DFT results

When the 84 O atoms in non-crystalline In–Ga–Zn oxide with [In]:[Ga]:[Zn] = 1:3:6 (quenched sample no. 7, free of defects) is calculated with DFT-r2SCAN (remark: not checked against measurements; a learned potential made the glass), the atom-to-atom spread (1σ) of the initial-state O 1s shift is 0.34 eV, the lowest O 1s core-electron binding energy (CEBE) shift from the site average in the initial-state picture is -0.92 eV and the maximum ΔEB(O 1s) (initial-state, relative to the atoms' mean) is 0.74 eV.